Computed values

Task: estimate the r²SCAN+D3(BJ) result for Ba$_{4}$SO$_{3}$ [Pm-3m] (remark: doubtful: it includes the strain energy of another functional's geometry).
Answer: mixing energy relative to BaO and BaS in the Fm-3m structure 202.3 meV atom⁻¹